Computed values

1. ScZr$_6$N$_8$ (scandium zirconium nitride) (space group Fm$\bar{3}$m, No. 225), V$_\text{N}^{0}$ (6-fold site), supercell of 30 atoms: DFT (PBEsol) electronic density of states near the Fermi level (within about 0.4 eV) 0.177 states/eV per atom
2. Sr$_3$Ga$_2$As$_4$ (strontium gallium arsenide) (space group C2/c, No. 15), La$_\text{Sr}$ (6-fold site), sublattice concentration 1/12: PET-MAD-S 1.6+D3(BJ) (machine-learned potential) ΔE$_{sub}$ -0.2 eV
3. Y$_6$RuI$_{10}$ (yttrium ruthenium iodide) (space group P$\bar{1}$, No. 2): CAM-B3LYP computed energy separation between the highest filled and lowest empty states 3.401 eV
4. intermetallic HfCu$_2$ (10$\bar{1}$1) surface (space group P6/mmm, No. 191), 15.6 Å thick: hybrid DFT (HSE06) electronic density of states near the Fermi level (within about 0.2 eV) 0.472 states/eV per atom